According to r²SCAN+rVV10, a shorted PbTiO$_3$-based FeCAP (P4mm phase, (001) orientation) with Pd(001) electrodes (16 cation planes thick, ending in TiO2 below and PbO above, fcc Pd strained to fit the film, abrupt single-domain model, polarized away from the top interface, planes counted from the interface that the polarization points away from) (remark: not checked against measurements) has a PDOS of cation plane 13 at the Fermi level of 0.00075 per eV per cation, a PDOS of cation plane 14 at the Fermi level of 0.024 per eV per cation, a PDOS of cation plane 15 at the Fermi level of 0.022 per eV per cation and a PDOS of cation plane 16 at the Fermi level of 0.12 per eV per cation.
According to RPBE//rev-vdW-DF2, CH adlayer on the Al-terminated θ-CuAl$_2$(001) surface (A = 1.46 nm²) (remark: not checked against measurements; the surface itself rearranges) has a mean formation energy per adsorbate at 9.6 per nm², against CH$_4$(g) and H$_2$(g) of 1.45 eV.
According to r²SCAN-D4//ωB97X-D3(BJ), the gas-phase dissociative ionization e⁻ + ZrF4(OMe2) → ZrF4⁺ + Me2O + 2 e⁻ (remark: not checked against measurements) has a thermochemical onset at 0 K of 14.30 eV.
At the r²SCAN with HSE06 band edges + a polaron self-interaction correction level, the point defect B$_\text{Si}$ in Si$_2$ON$_2$ in Cmc2$_1$ (remark: the host's gap may be too narrow; this method missed its lab check) shows an E(0/1−) - E$_{VBM}$ of 1.69 eV and an E$_{CBM}$ - E(0/1−) of 4.93 eV.
According to r²SCAN+rVV10//rev-vdW-DF2, the elementary step SiH$_3$N(CH$_3$)$_2$* → N(CH$_3$)$_2$* + SiH$_3$* on Si-terminated RhSi(011) in the MnP structure (b < a < c setting) (remark: not checked against measurements) has a ΔE$_{rxn}$ (species adsorbed separately) of -0.21 eV.
According to r²SCAN+SOC, lanthanum titanium germanide (LaTiGe$_3$) in P6$_3$/mmc (crystal structure from r2SCAN) has a ballistic conductance per unit area across the (0001) plane of 0.238 ×10¹⁵ S/m², a ballistic conductance per unit area across the (10$\bar{1}$0) plane of 0.220 ×10¹⁵ S/m², a ballistic conductance per unit area across the (11$\bar{2}$0) plane of 0.223 ×10¹⁵ S/m² and a ballistic conductance per unit area across the (10$\bar{1}$1) plane of 0.220 ×10¹⁵ S/m².
At the scalar-relativistic LDA level, the S–Mn pair (neutral atoms, isolated) (most stable electronic state found, E = 0 for the dissociated atoms) (remark: not checked against measurements) shows a pair potential V(r) at r = 0.2 Å of 7666.7 eV, a pair potential V(r) at r = 0.25 Å of 4881.1 eV, a pair potential V(r) at r = 0.3 Å of 3193.3 eV, a pair potential V(r) at r = 0.35 Å of 2169.3 eV, a pair potential V(r) at r = 0.4 Å of 1521.4 eV and a pair potential V(r) at r = 0.45 Å of 1093.2 eV.
According to ωB97M-V/SMD//B3LYP-D4 with 12 explicit outer waters, aqueous [CrCl4(H2O)2]⁻ (octahedral, quartet) has a sum of IAO charges on the outer-shell water molecules of 0.04 e.
At the ωB97M-V//ωB97X-D3(BJ) level, the unimolecular decomposition of CFCl$_2$Br(g) to CFCl$_2$(g) and Br(g) (remark: not checked against measurements) shows a bond strength (BDE, 0 K) of 2.48 eV.
According to HSE06 ΔSCF on r²SCAN+rVV10 geometries, a C atom (bonded to 3 H and Si; one of 6 alike) of intact adsorbed SiMe3(NHSiMe3) on clean Si(100)-p(2×2) surface with asymmetric dimers (θ = 0.85 nm⁻²) (remark: not checked against measurements; at best metastable, as a reacted form is lower) has a core-level C 1s binding-energy shift (relative to C bonded to 3 H and Si in gaseous SiMe3(NHSiMe3)) of -0.09 eV.
According to r²SCAN+rVV10, one K atom on free-standing monolayer 1T-PtS2 with one S vacancy in the upper face (where it lands from below) (remark: this method missed its lab check) has a z (mid-plane of the sheet = 0) of -3.53 Å.
At the DFT (r2SCAN) level, Ir in Fm$\bar{3}$m ([100] tensile deformation with full transverse and shear relaxation) shows a stored elastic energy at 1% elongation of 2.2 meV per atom, a stored elastic energy at 2.5% elongation of 13.3 meV per atom, a stored elastic energy at 5% elongation of 51.5 meV per atom, a stored elastic energy at 7.5% elongation of 110.5 meV per atom and a stored elastic energy at 10% elongation of 186.5 meV per atom.